Computed values

trigonal Cr4Cd2CAs (P-3m1) by r2SCAN (remark: not the ground state; doubtful) -> B0 157 GPa